{"compound": "ordered SnS₀.₅Se₁.₅", "space_group": "Cm", "system": "nanosheet, number of layers: 1", "method": "TPSS", "harmonic average of the effective mass of holes over crystal directions [mₑ]": 0.401}
{"compound": "Ag2CO3", "space_group": "P21/m", "system": "(001) surface, 5.0 Å film", "method": "DFT-r2SCAN", "CBM depth below vacuum [eV]": 4.21}
{"compound": "WMoC", "space_group": "P2₁/c", "method": "DFT (LDA)", "remark": "doubtful: it includes the strain energy of another functional's geometry", "E_f [eV atom⁻¹]": -0.17}
{"compound": "ZnTi₄As₄Se(001) surface", "space_group": "I4/mmm", "system": "slab thickness = 5.1 Å", "method": "DFT-PBEsol", "average nearest-neighbour interatomic distance [angstrom]": 2.506, "extent of the slab's atomic coordinates along the surface normal [angstrom]": 3.029, "minimum distance between any two atoms [angstrom]": 2.474}